According to PBE, the (100) surface of LaSi (space group Cmcm) (4.6 Å film) has a surface energy of 1.15 J/m².
At the PBE level, Al3N2P(100) (space group #44) (10.0 Å thick layer) shows a surface energy of 1.07 J/m².
At the MACE-MPA-0 (machine-learned potential) level, the (0001) surface of WRh3 (space group P63/mmc) (8.7 Å film) shows a surface energy of 2.23 J/m².
According to PBEsol, the (11-20) surface of ScInN2 (space group R-3m) (8.1 Å film) has a surface energy of 2.23 J/m².
According to SevenNet-0 (machine-learned potential), α-cristobalite GeO2(001) (12.6 Å thick layer) has a surface energy of 1.35 J/m².
According to r²SCAN, beta-Sn-type InSb(100) (9.0 Å thick layer) has a surface energy of 0.39 J/m².
At the SevenNet-0 (machine-learned potential) level, Cu(111) (space group #225) (16.8 Å thick layer) shows a surface energy of 1.29 J/m². In experiments on Cu (Fm-3m), the mean surface energy is 1.67 J/m² (near melting point).
According to PET-OMat-S (machine-learned potential), FeB-type TiSi(010) (space group #62) (9.1 Å thick layer) has a surface energy of 1.86 J/m².
According to PBE+D3, vacancy-ordered double perovskite Cs2SnBr6(111) (18.7 Å thick layer) (remark: doubtful: it includes the strain energy of another functional's geometry) has a surface energy of 0.18 J/m².
At the r²SCAN level, FeB-type MnB(001) (8.1 Å thick layer) (remark: doubtful: it includes the strain energy of another functional's geometry) shows a surface energy of 3.47 J/m².
At the r²SCAN level, the (100) face of MoP2 (molybdenum phosphide) (space group #12) (3.7 Å thick layer) (remark: doubtful: it includes the strain energy of another functional's geometry) shows a surface energy of 1.50 J/m².
At the PBE level, the (11-20) surface of ScTaC2 (space group R-3m) (9.5 Å film) (remark: doubtful: it includes the strain energy of another functional's geometry) shows a surface energy of 3.12 J/m².